{"compound": "Y3O2", "space_group": "R-3m", "system": "on the lattice of Y3N2", "method": "r2SCAN", "nearest-neighbor distance averaged over all atoms [Å]": 2.462, "mean O-site bond distance (CN = 6) [Å]": 2.488}
{"compound": "TeO2", "space_group": "C2/c", "system": "[100]–[010] shear strain: +4.5%", "method": "HSE06+D3", "nearest-neighbor distance averaged over all atoms [Å]": 1.904, "smallest first-neighbour distance of oxygen [Å]": 1.900, "d_max from O to its first coordination shell [Å]": 2.080}
{"compound": "CsCl-type InLa", "space_group": "Pm-3m", "system": "on the lattice of MgLa", "method": "r2SCAN", "nearest-neighbor distance averaged over all atoms [Å]": 3.446, "mean In-site bond distance (CN = 8) [Å]": 3.446}
{"compound": "Ba6ZrO8", "space_group": "Fm-3m", "system": "[110]–[001] shear strain: +4.5%", "method": "HSE06", "nearest-neighbor distance averaged over all atoms [Å]": 2.436, "smallest first-neighbour distance of zirconium [Å]": 2.154, "d_max from Zr to its first coordination shell [Å]": 2.155}
{"compound": "Pb2CdSnSe4", "space_group": "P3m1", "system": "on the lattice of Pb2CdZnSe4", "method": "HSE06", "nearest-neighbor distance averaged over all atoms [Å]": 2.722, "mean Sn-site bond distance (CN = 4) [Å]": 2.828}
{"compound": "Cu3AsS4", "space_group": "P-43m", "system": "(001) biaxial strain, ε∥ = -2.4%, ε⊥ = 0", "method": "r2SCAN", "nearest-neighbor distance averaged over all atoms [Å]": 2.236, "smallest first-neighbour distance of arsenic [Å]": 2.257, "d_max from As to its first coordination shell [Å]": 2.257}
{"compound": "Ir6NiRu", "space_group": "Cmmm", "system": "+2.4% biaxial strain in the (001) plane, other dimensions held", "method": "r2SCAN", "nearest-neighbor distance averaged over all atoms [Å]": 2.685, "smallest first-neighbour distance of ruthenium [Å]": 2.690, "d_max from Ru to its first coordination shell [Å]": 2.759}
{"compound": "Pt3In2", "space_group": "P63/mmc", "system": "[0001]–[11-20] shear strain: +1.8%", "method": "r2SCAN", "nearest-neighbor distance averaged over all atoms [Å]": 2.742, "smallest first-neighbour distance of platinum [Å]": 2.717, "d_max from Pt to its first coordination shell [Å]": 3.005}
{"compound": "MgSn2PbTe4", "space_group": "P2/m", "system": "in the MgSn2CdTe4 lattice", "method": "PBEsol", "nearest-neighbor distance averaged over all atoms [Å]": 3.022, "mean Pb-site bond distance (CN = 6) [Å]": 3.108}
{"compound": "HgIn4As4Se", "space_group": "R3m", "system": "[0001]–[1-100] shear strain: +2.25%", "method": "r2SCAN", "nearest-neighbor distance averaged over all atoms [Å]": 2.622, "smallest first-neighbour distance of arsenic [Å]": 2.572, "d_max from As to its first coordination shell [Å]": 2.657}
{"compound": "21R-SiC", "system": "[1-100]–[11-20] shear strain: +6.75%", "method": "r2SCAN", "nearest-neighbor distance averaged over all atoms [Å]": 1.862, "smallest first-neighbour distance of silicon [Å]": 1.861, "d_max from Si to its first coordination shell [Å]": 1.913}
{"compound": "CaCdOS", "space_group": "P63mc", "system": "uniaxial [0001] strain of +1.5%, laterally clamped", "method": "HSE06", "nearest-neighbor distance averaged over all atoms [Å]": 2.295, "smallest first-neighbour distance of calcium [Å]": 2.347, "d_max from Ca to its first coordination shell [Å]": 2.347}